Sr2Ca4Te3Se3 in C2/m / DFT (r2SCAN) / total (electronic + ionic) dielectric constant: 12.4
Bi2Ti4SbAs5 in Pm, #6 / BEEF-vdW / mean atomic volume: 19.8 Å^3/atom
rock-salt BaO in Fm-3m, +1% biaxial strain in the (110) plane, other dimensions held / DFT-PBEsol / energy difference ΔE with respect to the unstrained lattice: 2.082 meV atom⁻¹ / mean in-plane normal stress in the tension-positive convention: 1.713 GPa
c-zirconium(IV) nitride in I-43d, #220, (110) plane strained biaxially by +0.5% / hybrid DFT (HSE06) (remark: without LO-TO splitting) / maximum zone-center phonon frequency (no LO-TO splitting): 685 cm^-1
Al6Fe3Mn in Amm2, #38 / AM05 / density of states within about 0.4 eV of the Fermi energy: 0.800 states/eV per atom / spin polarization near the Fermi level: -37.74 % / highest spin moment of any atom: 1.497 μ_B
ScCu4In in F-43m, +2.4% uniaxial strain along [001] / DFT-PBEsol / theoretical Eg: 0.00 eV
ditantalum silicide in I4/mcm, #140 / hybrid DFT (HSE06) (remark: without LO-TO splitting) / maximum zone-center phonon frequency (no LO-TO splitting): 440 cm^-1
Al2CuSe4 in P-42m, #111 / DFT (r2SCAN) / unit-cell edge length a: 5.295 Å / cell parameter along the c axis: 5.838 Å / density: 4.397 g/cm³ / mean nearest-neighbour distance: 2.401 Å
RbCs2TeF in P4/mmm / DFT-PBEsol (remark: without LO-TO splitting) / maximum zone-center phonon frequency (no LO-TO splitting): 176 cm^-1
InMgCa in P4/nmm, #129, under an applied pressure of 3 GPa / hybrid DFT (HSE06) / lowest optical phonon frequency at Γ (imaginary shown as negative): 77.44 cm^-1
HfBa2S4 in I4/mmm, #139, (001) plane strained biaxially by -1.5% / SevenNet-0+D3(BJ) (machine-learned potential) / energy difference ΔE with respect to the unstrained lattice: 4.916 meV atom⁻¹ / mean in-plane normal stress in the tension-positive convention: -1.997 GPa
Rh2FeTa in P4/mmm, #123 / DFT (r2SCAN) (remark: doubtful) / formation energy per atom: -0.45 eV atom⁻¹
TaS2IBr in P-1, #2 / DD-PBE0+SOC / theoretical lowest direct bandgap: 2.550 eV
ordered Mg0.2Cd0.8O in I-4, #82, -2.25% strain applied along the [001] axis / r2SCAN+D4 / theoretical Eg: 0.69 eV
AlGa2PAs2 in I-4m2, #119 / PET-MAD-S 1.6 (machine-learned potential) / mean atomic volume: 22.0 Å^3/atom
SiGeO4 in P1, +0.5% biaxial strain in the (100) plane / rigid-ion Morse (force field) (remark: doubtful) / energy difference ΔE with respect to the unstrained lattice: 0.293 meV atom⁻¹ / mean in-plane normal stress in the tension-positive convention: 0.712 GPa